First-principles data

[DFT-LDA] CoP3 (Im-3, No. 204), Zn_Co, dopant: Zn, 25% (remark: doubtful): N(E) within ~0.4 eV of EF = 0.250 states/eV per atom
[HSE03] GeSb2Te4 (R3m, No. 160): calculated electronic band gap = 0.31 eV
[SCAN] In4PN3 (P-43m, No. 215), Ge_P, substituted fraction x = 1/4: calculated gap between the highest occupied and lowest unoccupied levels = 0.000 eV
[DFT (PBE)] WMo4 (Fmmm), (010) surface, 6.7 Å film: vacuum work function = 4.47 eV
[PBE+D4] Li4NH (I41/a), (001) surface, 9.8 Å film: calculated electronic band gap = 1.05 eV
[DFT (PBEsol)] TaPbSe2 (P-6m2), (11-20) surface, 5.2 Å film (remark: doubtful): N(E) within ~0.2 eV of EF = 0.648 states/eV per atom
[r2SCAN meta-GGA] Ru2VTa (P4/mmm, No. 123), (110) surface, 8.3 Å slab: ⟨dNN⟩ = 2.569 Å, z_max − z_min of the slab's atomic positions = 6.396 Å, minimum nearest-neighbour distance = 2.468 Å
[DFT (PBE)] ordered In0.5Ga0.25Al0.25Sb (P3m1, No. 156), Sb_Ga^{0}, 32 atoms per supercell: N(E) within ~0.4 eV of EF = 0.141 states/eV per atom
[DFT (PBE)] 3C-SiC (F-43m, No. 216), Al_Si, substituted fraction x = 1/16 (remark: doubtful): total spin moment per cell = 0.264 μ_B, highest spin magnetic moment among all atomic sites = 0.015 μ_B
[DFT (PBEsol)] ilmenite-type ZnGeO3 (R-3), Sb substituting for Ge, 1 in 8: unit-cell parameter a = 5.046 Å, c = 13.92 Å, average nearest-neighbor distance at the 6-coordinate dopant site = 2.058 Å, change in cell volume per atom = 3.236 %
[MACE-MPA-0 (machine-learned potential)] NiFeMn (P3m1, No. 156), (11-20) surface, 6.1 Å slab: γ_surf = 2.49 J m-2
[DFT (PBE)] TaZrSi4 (Pm, No. 6): V/N = 15.9 Å³/atom
[PET-MAD-S 1.6 (machine-learned potential)] WGeSi (Cmcm, No. 63): compression modulus = 190 GPa
[r2SCAN meta-GGA] NbTaTiC3 (P3m1, No. 156), (11-20) surface, 7.7 Å slab: vacuum work function = 3.83 eV
[HSE06@PBE] ordered InSe0.5S0.5 (R3m, No. 160), sheet, 1L (remark: doubtful): ionization energy = 6.80 eV
[DFT-LDA] gamma-InSe (R3m, No. 160), sheet, 1L (remark: doubtful: it includes the strain energy of another functional's geometry): ΔHf = -0.43 eV atom⁻¹